Calculated properties

Within r2SCAN, an In atom (bonded to 6 O; 3.68 Å from the defect) at an O vacancy holding one H (charge -1; as H on metal; the missing O was bonded to 1 In, 1 Ga and 2 Zn; nearest metals Zn at 1.7 Å, Zn at 1.8 Å, Ga at 1.8 Å, In at 2.6 Å and Zn at 3.3 Å) in a-InGaZnO4 cooled at a rate of 270 × 10¹² K/s (remark: not checked against measurements; a learned potential made the glass; it may ionize in a larger cell; metals trap two of the electrons, and in HSE06 such forms are almost never as stable as charge +1; without the cell's charged background, about 0.2 eV higher per unit of positive charge; with the core hole its sign may differ) is found to have an In 1s XPS binding energy shift (initial-state approximation) referenced to the mean of all In sites in the defect-free film of 0.06 eV and an initial-state In 1s core-level binding energy shift relative to the same atom in the defect-free structure of 0.20 eV.